Calculated properties

crystal & system & method & remark & result \\
\hline
hydrolytic transition state of the Ga-N bond of cluster Ga(OH)F(H$_{2}$O)-NHGa(OH)$_{2}$(H$_{2}$O) (GaN model) in water & 3 further explicit waters, in pure water, hydrolysis; at this point: Ga-N breaks & ωB97M-V/SMD//B3LYP-D4 & - & Ga-N WBO (bond to leaving group) 0.10; IAO charge on the central Ga atom 1.37 e; IAO partial charge of the leaving nitrogen atom -0.98 e \\
a-CaMgSi$_{2}$O$_{6}$ & reaction Si-O + NH3 → Si-NH2 + H-O of one molecule with one Si-O bond, at one 1.6 Å bond picked as typical, with the attacked Si bonded to 4 O, and the leaving O to 1 Si, 1 Mg and 1 Ca at angles of 118° and 144° to the bond & r²SCAN on r²SCAN+rVV10 geometries & not checked against measurements; a learned potential made the glass; other bonds change too; the search is unsure in glasses with a metal & energy of the pre-reaction complex relative to the gas-phase molecule and the bare glass 0.82 eV \\
aqueous conversion of [MoO2(C2HO4)2(C2O4)]²⁻ (distorted octahedral, singlet, ligand bound by 4 carboxyl O, protonated at carboxyl O ×2) to [MoO(C2O4)3]²⁻ (pentagonal bipyramidal, singlet, ligand bound by 6 carboxyl O) & balanced by liquid water; ligand, in any protonation state: oxalate & LC-ωPBE-D3(BJ)/SMD//B3LYP-D4 with no outer waters & not checked against measurements & standard free energy change ΔG° at 25 °C 20.8 kJ mol⁻¹ \\
hexagonal gallium mononitride & Ir$_\text{Ga}$ defect, charge 0, spin 1, about Cs symmetry, nucleus: Ir with 4 N at 2.02 to 2.13 Å, part of the defect and with the most spin & PBEsol on HSE06 geometries & transition-metal guests' couplings missed their lab check; the orbital term is left out, and may be large; the isotropic part lacks core polarization & anisotropic ¹⁹³Ir hyperfine constant b (A∥ = a + 2b) -15.2 MHz \\